First-principles data

Q: What does PBE give for Fe2Co2PtNi [P4mm] ((001) plane strained biaxially by +2.4%, remaining dimensions unchanged)?
A: The mean nearest-neighbour (NN) spacing is 2.496 Å, the minimum distance from Fe to its nearest neighbors is 2.436 Å and the longest Fe–X distance (X = first-shell neighbor) is 2.533 Å.

Task: estimate the PBE+D3(BJ) result for CuSnO2 [P4mm] (+4.5% uniaxial strain along [001], other dimensions held).
Answer: mean nearest-neighbour (NN) spacing 2.036 Å, minimum distance from Cu to its nearest neighbors 1.962 Å and longest Cu–X distance (X = first-shell neighbor) 1.962 Å

Q: What does PBEsol give for ZrSi2O6 [C222] (same cell size and shape as GeSi2O6)?
A: The mean nearest-neighbour (NN) spacing is 1.630 Å and the average Zr-site bond length (4 nearest neighbors) is 1.930 Å.

Task: estimate the PBEsol result for MnPtPdNi [Pmmm] (shear strain of +1.8% between the [001] and [100] directions).
Answer: mean nearest-neighbour (NN) spacing 2.620 Å, minimum distance from Pd to its nearest neighbors 2.620 Å and longest Pd–X distance (X = first-shell neighbor) 2.690 Å

Q: What does PBE+D3(BJ) give for ordered GaSe0.5S0.5 [P-6m2]?
A: The mean nearest-neighbour (NN) spacing is 2.406 Å, the unit-cell edge length a is 3.681 Å and the average Ga-site bond length (4 nearest neighbors) is 2.418 Å.

Task: estimate the PBE result for a two-dimensional structure of SnS2 (uniaxial strain εxx = +0.8%, x ∥ shortest lattice vector).
Answer: mean nearest-neighbour (NN) spacing 2.593 Å, vertical height h between the lowest and highest atoms 2.951 Å, minimum distance from S to its nearest neighbors 2.593 Å, longest S–X distance (X = first-shell neighbor) 2.605 Å and in-plane strain perpendicular to the loading direction -0.149 %

Task: estimate the PBEsol result for BiVO4 [Cmmm] (on the lattice of InVO4).
Answer: mean nearest-neighbour (NN) spacing 1.877 Å and average Bi-site bond length (6 nearest neighbors) 2.170 Å

Q: What does r2SCAN give for ordered Sn2.25Si0.75O4 [C222] ((001) plane strained biaxially by +3%, remaining dimensions unchanged)?
A: The mean nearest-neighbour (NN) spacing is 1.923 Å, the minimum distance from Si to its nearest neighbors is 1.789 Å and the longest Si–X distance (X = first-shell neighbor) is 1.877 Å.

Task: estimate the PBEsol result for a two-dimensional structure of AuGaSSe.
Answer: mean nearest-neighbour (NN) spacing 2.438 Å, vertical height h between the lowest and highest atoms 4.595 Å, unit-cell edge length a 3.800 Å and average Au-site bond length (4 nearest neighbors) 2.466 Å

Q: What does PBEsol give for a sheet of BiInBr6 (+1.2% biaxial strain in its plane)?
A: The mean nearest-neighbour (NN) spacing is 2.715 Å, the vertical height h between the lowest and highest atoms is 3.170 Å, the minimum distance from Br to its nearest neighbors is 2.692 Å and the longest Br–X distance (X = first-shell neighbor) is 2.872 Å.

Task: estimate the r2SCAN result for Mg2YCAs [P4mm] (on the lattice of Mg2YCP).
Answer: mean nearest-neighbour (NN) spacing 2.295 Å and average As-site bond length (8 nearest neighbors) 2.919 Å

Task: estimate the PBEsol result for LuRu2Si2 [I4/mmm] (same cell size and shape as LaRu2Si2).
Answer: mean nearest-neighbour (NN) spacing 2.561 Å and average Lu-site bond length (18 nearest neighbors) 3.282 Å

Task: estimate the r2SCAN result for NiGe [Pnma] (same cell size and shape as PdGe).
Answer: mean nearest-neighbour (NN) spacing 2.435 Å and average Ni-site bond length (10 nearest neighbors) 2.749 Å

Q: What does PBEsol give for Cu2ZnGeSe4 [I-4] (-3% uniaxial strain along [110], other dimensions held)?
A: The mean nearest-neighbour (NN) spacing is 2.367 Å, the minimum distance from Zn to its nearest neighbors is 2.410 Å and the longest Zn–X distance (X = first-shell neighbor) is 2.417 Å.

Q: What does PBE give for CsTiCl3 [P63/mmc] ((0001) plane strained biaxially by -1.5%, remaining dimensions unchanged)?
A: The mean nearest-neighbour (NN) spacing is 2.738 Å, the minimum distance from Cs to its nearest neighbors is 3.622 Å and the longest Cs–X distance (X = first-shell neighbor) is 3.764 Å.

Q: What does PBEsol give for ScTaNb2Mn2 [Imm2] ((001) plane strained biaxially by -3%, remaining dimensions unchanged)?
A: The mean nearest-neighbour (NN) spacing is 2.601 Å, the minimum distance from Nb to its nearest neighbors is 2.495 Å and the longest Nb–X distance (X = first-shell neighbor) is 2.971 Å.